| Crystal | Symmetry | Theory | E_form [eV per atom] |
|---|---|---|---|
| Ta3Bi5 | Pmma | r2SCAN+rVV10 | 0.02 |
| KLiLa₅MoTc₄O₁₈ | Pc | HSE06 | -2.52 |
| Mn₂Zn₃Sb₄ | P3m1 | r2SCAN+rVV10 | -0.04 |
| Ru3O4 | Pmn21 | r2SCAN | -0.92 |
| AlNb3O6 | R-3 | r2SCAN | -2.71 |
| Ga2TeF4 | C2/c | r2SCAN+rVV10 | -2.27 |
| Pd₅Ag₂Si₃ | Cmcm | r2SCAN | -0.42 |
| CoNi₄Cu | Pmmm | r2SCAN | 0.04 |
| Hf₂SiO₆ | C2/c | r2SCAN | -3.52 |
| YCuO3 | Pnma | SCAN | -2.31 |
| GeSeS | P-1 | r2SCAN+rVV10 | -0.35 |
| Sc₃HfIrPt₃BiSb₃ | R3m | r2SCAN | -1.16 |